Br8 Fe2 Na1 Rb1 [No. 12]
functional: r²SCAN+U+rVV10 shifted to the HSE06 gap
refractive index at 589 nm (at 8° from a): 1.90
refractive index at 589 nm (at 3° from b): 1.91
refractive index at 589 nm (nearly perpendicular to the ab plane): 1.95

vanadium(IV) sulfate (V(SO₄)₂) [No. 12]
functional: r²SCAN+U+rVV10
other spins edge below the valence band top: 0.16 eV
other spins edge above the conduction band bottom: 0.98 eV

Ag1 Br6 K1 Np1 [No. 163]
functional: r²SCAN+rVV10
electron density of states mass: 6.0 m_e
effective density of conduction states at 300 K: 3.6e+20 per cm³
distance to the next conduction band of its spin: 0.00 eV
distance to the conduction bottom of the other spin: 0.65 eV
hole mass: 8.0 m_e
hole density of states mass: 6.8 m_e

La2 Rh5 Zn12 [No. 166]
functional: DFT-r2SCAN
mean interband ε2 from 800 to 2500 nm: 52

Ag1 Al4 Ca2 Zn3 [No. 115]
functional: DFT-r2SCAN
resistivity times mean free path along worst axis: 15.2 ×10⁻¹⁶ Ω m²

C₁₆H₁₂CuN₈ [No. 15]
functional: r²SCAN+rVV10
elastic constant (C46): 1.7 GPa

vanadium diselenide (VSe₂) [No. 42]
functional: r²SCAN+rVV10
largest spin moment within a sphere: 1.05 μB

Co1 Ir1 Sb2 [No. 164]
functional: DFT-r2SCAN
unscreened plasma energy of free electrons: 4.65 eV
lowest plasmon: 19.71 eV
plasmonic quality −ε1/ε2 at 633 nm: 0.18
sunlight absorbed by an opaque piece: 43 %
daylight through a 10 nm film: 33 %
mean interband ε2 from 800 to 2500 nm: 36

Cu1 Ge2 Ru1 Y1 [No. 119]
functional: DFT-r2SCAN
volume: 17.1 Å³ per atom

Ag1 Bi2 S6 Sb1 [No. 146]
functional: r²SCAN+rVV10
nearest neighbours (Ag–S): 2.45 Å
nearest neighbours (Sb–S): 2.50 Å
nearest neighbours (Bi–S): 2.75 Å

Au4 Mg2 Zn3 [No. 12]
functional: DFT-r2SCAN
absorption of a small sphere in water (400 to 700 nm): 14 μm²/μm³
absorption of a small sphere in water (700 to 1350 nm): 2.1 μm²/μm³

Ti4SnC2Te [P-6m2]
functional: DFT-r2SCAN
energy of formation: -0.79 eV per atom

C₈H₁₆CuN₂O₅ [No. 59]
functional: r²SCAN+rVV10
hole mass (along a): 1.9 m_e
hole mass (along b): 11 m_e
hole mass (along c): 20 m_e

Gd3O4Cl [Cmcm]
functional: DFT-r2SCAN
net moment: 0.00 μB per atom

As2 Mg1 Pt7 [No. 139]
functional: DFT-r2SCAN
interband ε2 (3 eV): 13
interband ε2 (5 eV): 7.2

In1 Mg2 Pd4 Sb1 [No. 166]
functional: DFT-r2SCAN
energy of formation: -0.66 eV per atom